cubic diamond (C), (Sn_C + Mg_C) complex, in its lowest form at each charge by HSE06 -> transition level above the valence band top at a hydrostatic volume change of -1.5% (+1/0) 0.779 eV, transition level above the valence band top at a hydrostatic volume change of +1.5% (+1/0) 0.756 eV, transition level above the valence band top at -2% biaxial strain in the (001) plane in the most favourable orientation (+1/0) 0.724 eV, transition level above the valence band top at +2% biaxial strain in the (001) plane in the most favourable orientation (+1/0) 0.548 eV, transition level above the valence band top at -1% strain under uniaxial stress along [110] in the most favourable orientation (+1/0) 0.720 eV, transition level above the valence band top at +1% strain under uniaxial stress along [110] in the most favourable orientation (+1/0) 0.725 eV
InP, (P_In + P_In) complex, in its lowest form at each charge by HSE06 -> transition level above the valence band top at a hydrostatic volume change of -1.5% (+2/0) 1.139 eV, transition level above the valence band top at a hydrostatic volume change of +1.5% (+2/0) 1.123 eV, transition level above the valence band top at -2% biaxial strain in the (001) plane in the most favourable orientation (+2/0) 1.050 eV, transition level above the valence band top at +2% biaxial strain in the (001) plane in the most favourable orientation (+2/0) 1.017 eV, transition level above the valence band top at -1% strain under uniaxial stress along [110] in the most favourable orientation (+2/0) 1.066 eV, transition level above the valence band top at +1% strain under uniaxial stress along [110] in the most favourable orientation (+2/0) 1.125 eV
monoclinic HfO2 (P21/c), F on O's site next to In on Hf's site, in its lowest form at each charge by HSE06 (remark: the supercell may bias an open shell's anisotropy; not checked against measurements) -> transition level above the valence band top at a hydrostatic volume change of -1.5% (+1/0) 0.343 eV, transition level above the valence band top at a hydrostatic volume change of +1.5% (+1/0) 0.367 eV, transition level above the valence band top at -2% biaxial strain in the (001) plane (+1/0) 0.395 eV, transition level above the valence band top at +2% biaxial strain in the (001) plane (+1/0) 0.353 eV, transition level above the valence band top at -1% strain under uniaxial stress along [100] (+1/0) 0.363 eV, transition level above the valence band top at +1% strain under uniaxial stress along [100] (+1/0) 0.334 eV
tetragonal GeO2, Tc_Ge, in its lowest form at each charge by HSE06 (remark: the supercell may bias an open shell's anisotropy; not checked against measurements) -> transition level above the valence band top at a hydrostatic volume change of -1.5% (+1/0) 1.346 eV, transition level above the valence band top at a hydrostatic volume change of +1.5% (+1/0) 1.294 eV, transition level above the valence band top at -2% biaxial strain in the (001) plane (+1/0) 1.387 eV, transition level above the valence band top at +2% biaxial strain in the (001) plane (+1/0) 1.322 eV, transition level above the valence band top at -1% strain under uniaxial stress along [100] (+1/0) 1.329 eV, transition level above the valence band top at +1% strain under uniaxial stress along [100] (+1/0) 1.319 eV
ZnO, (Cu_Zn + Al_Zn) complex, in its lowest form at each charge by HSE06 (remark: its two charges lie on unlike sites or axes; not checked against measurements) -> transition level above the valence band top at a hydrostatic volume change of -1.5% (+1/0) 2.324 eV, transition level above the valence band top at a hydrostatic volume change of +1.5% (+1/0) 2.306 eV, transition level above the valence band top at -2% biaxial strain in the (001) plane (+1/0) 2.243 eV, transition level above the valence band top at +2% biaxial strain in the (001) plane (+1/0) 2.357 eV, transition level above the valence band top at -1% strain under uniaxial stress along [100] in the most favourable orientation (+1/0) 2.293 eV, transition level above the valence band top at +1% strain under uniaxial stress along [100] in the most favourable orientation (+1/0) 2.312 eV
rutile SnO2 (P42/mnm), Zn on Sn's site next to interstitial H, in its lowest form at each charge by HSE06 (remark: the supercell may bias an open shell's anisotropy; not checked against measurements) -> transition level above the valence band top at a hydrostatic volume change of -1.5% (0/-1) 0.973 eV, transition level above the valence band top at a hydrostatic volume change of +1.5% (0/-1) 0.995 eV, transition level above the valence band top at -2% biaxial strain in the (001) plane (0/-1) 0.969 eV, transition level above the valence band top at +2% biaxial strain in the (001) plane (0/-1) 1.005 eV, transition level above the valence band top at -1% strain under uniaxial stress along [100] in the most favourable orientation (0/-1) 0.984 eV, transition level above the valence band top at +1% strain under uniaxial stress along [100] in the most favourable orientation (0/-1) 0.987 eV
GaAs, N_i, in its lowest form at each charge by HSE06 -> transition level above the valence band top at a hydrostatic volume change of -1.5% (0/-1) 0.920 eV, transition level above the valence band top at a hydrostatic volume change of +1.5% (0/-1) 0.927 eV, transition level above the valence band top at -2% biaxial strain in the (001) plane in the most favourable orientation (0/-1) 0.835 eV, transition level above the valence band top at +2% biaxial strain in the (001) plane in the most favourable orientation (0/-1) 0.797 eV, transition level above the valence band top at -1% strain under uniaxial stress along [110] in the most favourable orientation (0/-1) 0.887 eV, transition level above the valence band top at +1% strain under uniaxial stress along [110] in the most favourable orientation (0/-1) 0.881 eV
α-Al2O3, (Zn_Al + La_Al) complex, in its lowest form at each charge by HSE06 (remark: the supercell may bias an open shell's anisotropy; not checked against measurements) -> transition level above the valence band top at a hydrostatic volume change of -1.5% (0/-1) 1.691 eV, transition level above the valence band top at a hydrostatic volume change of +1.5% (0/-1) 1.658 eV, transition level above the valence band top at -2% biaxial strain in the (001) plane (0/-1) 1.765 eV, transition level above the valence band top at +2% biaxial strain in the (001) plane (0/-1) 1.386 eV, transition level above the valence band top at -1% strain under uniaxial stress along [100] in the most favourable orientation (0/-1) 1.707 eV, transition level above the valence band top at +1% strain under uniaxial stress along [100] in the most favourable orientation (0/-1) 1.651 eV
Cu2O (Pn-3m), (Va_O + Zn_Cu) complex, in its lowest form at each charge by HSE06 (remark: the supercell may bias an open shell's anisotropy; not checked against measurements) -> transition level above the valence band top at a hydrostatic volume change of -1.5% (0/-1) 1.897 eV, transition level above the valence band top at a hydrostatic volume change of +1.5% (0/-1) 1.845 eV, transition level above the valence band top at -2% biaxial strain in the (001) plane in the most favourable orientation (0/-1) 1.815 eV, transition level above the valence band top at +2% biaxial strain in the (001) plane in the most favourable orientation (0/-1) 1.747 eV, transition level above the valence band top at -1% strain under uniaxial stress along [110] in the most favourable orientation (0/-1) 1.845 eV, transition level above the valence band top at +1% strain under uniaxial stress along [110] in the most favourable orientation (0/-1) 1.842 eV
GaN, (Mg_Ga + Cd_Ga) complex, in its lowest form at each charge by HSE06 (remark: the pair may not be bound; not checked against measurements) -> transition level above the valence band top at a hydrostatic volume change of -1.5% (-1/-2) 1.163 eV, transition level above the valence band top at a hydrostatic volume change of +1.5% (-1/-2) 1.146 eV, transition level above the valence band top at -2% biaxial strain in the (001) plane (-1/-2) 1.026 eV, transition level above the valence band top at +2% biaxial strain in the (001) plane (-1/-2) 1.136 eV, transition level above the valence band top at -1% strain under uniaxial stress along [100] in the most favourable orientation (-1/-2) 1.093 eV, transition level above the valence band top at +1% strain under uniaxial stress along [100] in the most favourable orientation (-1/-2) 1.139 eV
sinoite (Si2N2O), (Va_Si + Va_O) complex, in its lowest form at each charge by HSE06 (remark: the spin is unsure; the supercell may bias an open shell's anisotropy; not checked against measurements) -> transition level above the valence band top at a hydrostatic volume change of -1.5% (0/-1) 2.341 eV, transition level above the valence band top at a hydrostatic volume change of +1.5% (0/-1) 2.247 eV, transition level above the valence band top at -2% biaxial strain in the (001) plane (0/-1) 2.538 eV, transition level above the valence band top at +2% biaxial strain in the (001) plane (0/-1) 2.127 eV, transition level above the valence band top at -1% strain under uniaxial stress along [100] (0/-1) 2.305 eV, transition level above the valence band top at +1% strain under uniaxial stress along [100] (0/-1) 2.275 eV
rhombohedral AlLaO3 (R-3c), (H_i + Ca_La) complex, in its lowest form at each charge by HSE06 (remark: rough, as the host's stress is far from linear; the pair may not be bound; not checked against measurements) -> transition level above the valence band top at a hydrostatic volume change of -1.5% (0/-2) 4.619 eV, transition level above the valence band top at a hydrostatic volume change of +1.5% (0/-2) 4.547 eV, transition level above the valence band top at +2% biaxial strain in the (001) plane (0/-2) 4.493 eV